| Crystal | Space group | Theory | Formation energy per atom [eV per atom] |
|---|---|---|---|
| vanadyl arsenate (VO(AsO4)) | No. 1 | r2SCAN meta-GGA | -1.86 |